{"compound": "Al5P3As2", "space_group": "R3m", "method": "PBEsol", "calculated minimum direct band gap [eV]": 2.053}
{"compound": "ZrMoIr2Si2", "space_group": "Pmc21", "system": "at 4 GPa", "method": "r2SCAN", "longest Zr–neighbour distance in the first coordination sphere [angstrom]": 3.400, "dilatation ΔV/V [%]": -1.565}